1. IrAl intermetallic (Pm-3m, No. 221), substrate-free layer, 0.64 nm thick, parallel to the (110) plane, 3 atomic layers, with 7.9 N atoms/nm² adsorbed in an ordered layer on the top face, 300 K, current along [001], by projection on atomic spheres: DFT (r2SCAN) (remark: the adsorbed layer is unstable against desorbing as molecules) fraction of the ballistic conductance carried by the adsorbed N atoms 12.3 %, proportion of the total ballistic conductance G_bal on the Al and Ir atoms of plane 1 from the top 35.8 %, proportion of the total ballistic conductance G_bal on the Al and Ir atoms of plane 2 from the top 23.0 %, proportion of the total ballistic conductance G_bal on the Al and Ir atoms of plane 3 from the top 28.9 %
2. pyridine adsorbed on hydroxylated wurtzite ZnO(0001), with 5.6 bridging OH per nm², coverage 0.92 per nm², intact: r2SCAN+rVV10 (remark: the slab has an unscreened polarization field; a bond of the surface opens) total Bader charge summed over the adsorbate atoms, net of nuclear charge 0.05 e, E_vac(after adsorption) − E_vac(before adsorption) -0.18 eV